- bare Cu(100), surface Cu atom (bonded to 8 Cu, and to Cl of the adsorbate; 0.1 Å above the adsorbate-free surface's top heavy atom; one of 5 alike) beside reacted SiH2Cl2 (split into ClH2Si (on Cu) and Cl (on Cu)), coverage 0.99 per nm²: RPBE ΔSCF on r2SCAN+rVV10 geometries (remark: its lab check passed, but had no case like this; other products may be lower) binding energy of the Cu 2p3/2 photoemission line (zero at the Fermi level, calibrated using one measured line) 932.53 eV, copper 2p3/2 core-electron binding energy shift (ΔCEBE) from the same level in the substrate -0.28 eV